Computed values

1. trigonal InSiTe<sub>3</sub> (space group P-31m): vdW-DF-cx calculated band-gap energy 0.23 eV
2. orthorhombic Br<sub>5</sub>Fr<sub>4</sub>Rb(100) (space group Immm), film 10.2 angstroms in thickness: HSEsol E<sub>vac</sub> − E<sub>CBM</sub> 1.52 eV
3. tetragonal dichromium boride (space group I4/mcm), O<sub>B</sub> center, 25% O-doped: hybrid DFT (HSE06) density of electronic states g(E) within roughly 0.4 eV on either side of the Fermi level 0.462 states/eV per atom
4. cubic H<sub>6</sub>IrNaPb(110) (space group F-43m), film 7.8 angstroms in thickness: hybrid DFT (HSE06) calculated minimum direct energy gap 2.764 eV
5. tetragonal Ge<sub>4</sub>PtSr<sub>2</sub>Zn<sub>3</sub> (space group P-4m2), neutral V<sub>Zn</sub> center (5-fold site), 30-atom supercell: DFT (LDA) density of electronic states g(E) within roughly 0.4 eV on either side of the Fermi level 0.386 states/eV per atom
6. cubic CoH<sub>6</sub>LaSr(110) (space group F-43m), film 5.1 angstroms in thickness: DFT (LDA) work function 2.89 eV
7. PdAu4Ag4 (space group I4/mmm), (001) surface, 6.0 Å film: hybrid DFT (HSE06) (remark: doubtful) work function 4.54 eV
8. GeK<sub>2</sub>MgSe<sub>4</sub>, (100)-oriented slab, ≈12-Å-thick layer with the outermost Se substituted by Te, indices in the ordered crystal's lattice basis: hybrid DFT (HSE06) calculated band-gap energy 2.57 eV
9. tetragonal NiSiZr(001) (space group P4/nmm), film 12.7 angstroms in thickness: DFT (LDA) density of electronic states g(E) within roughly 0.2 eV on either side of the Fermi level 0.582 states/eV per atom
10. monoclinic Ge<sub>4</sub>Se<sub>3</sub>SnTe<sub>2</sub> (space group Cm), neutral Te<sub>Ge</sub> center (site 4 of 4), 30-atom supercell: DFT-PBEsol average outward relaxation of the first-neighbor shell around the defect 0.243 angstrom, maximum host-atom displacement Δr<sub>max</sub> 0.321 angstrom
11. monoclinic Cd<sub>2</sub>Hg<sub>2</sub>Mg<sub>5</sub>Se<sub>10</sub>Zn (space group Pm): DFT-PBEsol effective mass of electrons 0.08 m_e
12. triclinic GaO<sub>2</sub>PS<sub>2</sub> (space group P1), Te<sub>S</sub> center (site 1 of 2), 1-in-12 replacement: hybrid DFT (HSE06) calculated largest spacing between adjacent energy levels near the Fermi level 3.754 eV, calculated HOMO-LUMO energy gap ΔE<sub>HL</sub> 3.754 eV
13. magnesium metasilicate post-perovskite (space group Cmcm), Cr<sub>Si</sub> center, 25% Cr-doped: r2SCAN-L net μ<sub>spin</sub> per cell 2 μB, highest spin moment of any atom 1.953 μB
14. tetragonal Nb<sub>3</sub>Si<sub>2</sub>(101) (space group P4/mbm), film 9.3 angstroms in thickness: DFT (r2SCAN) surface energy σ 2.57 J m-2
15. TaVPt6 (space group P4/mmm), Hf substituting for V, 1 in 4: DFT-PBEsol density of electronic states g(E) within roughly 0.4 eV on either side of the Fermi level 0.703 states/eV per atom, spin polarization near E<sub>F</sub> 63.91 %, net μ<sub>spin</sub> per cell 7.257 μB, highest spin moment of any atom 1.992 μB
16. Ir2Si (space group Pnma): TM (remark: doubtful: it includes the strain energy of another functional's geometry) formation energy from the elements -0.55 eV per atom
17. tetragonal Mn<sub>4</sub>Nb<sub>5</sub>W(101) (space group P4/mmm), film 12.0 angstroms in thickness: hybrid DFT (HSE06) (remark: doubtful: it includes the strain energy of another functional's geometry) surface energy σ 1.91 J m-2
18. tetragonal CuNb<sub>2</sub>Sn (space group P4/mmm), neutral V<sub>Cu</sub> center, 32-atom simulation cell, with respect to the elemental phases: DFT-PBEsol E<sub>form</sub> 1.71 eV
19. NbVMo2 (space group Fm-3m), neutral V-on-Nb antisite, 32-atom cell: MS1 density of electronic states g(E) within roughly 0.4 eV on either side of the Fermi level 0.729 states/eV per atom
20. monazite-type bismuth phosphate, Mo<sub>P</sub> center, 1-in-4 replacement: DFT-PBEsol substitution energy 2.82 eV
21. AgGa6Sn (space group P4/mmm), neutral Ga-on-Ag antisite, 32-atom cell, from the pure elements: DFT-PBEsol (remark: doubtful) E<sub>form</sub> -0.21 eV
22. orthorhombic MoNbS<sub>8</sub>Ta<sub>2</sub> (space group Pmm2), Te<sub>S</sub> center (next to 2 Mo and 1 Ta), 1-in-16 replacement: DFT (LDA) (remark: doubtful: it includes the strain energy of another functional's geometry) substitution energy 1.15 eV
23. trigonal As<sub>5</sub>Ga<sub>6</sub>Sb (space group P3m1), Ge<sub>Sb</sub> center, 1-in-4 replacement: hybrid DFT (HSE06) (remark: doubtful) net μ<sub>spin</sub> per cell 0.000 μB, highest spin moment of any atom 0.000 μB
24. hexagonal HIOSr(11-20) (space group P6<sub>3</sub>mc), film 10.5 angstroms in thickness: DFT-PBEsol E<sub>vac</sub> − E<sub>CBM</sub> 1.96 eV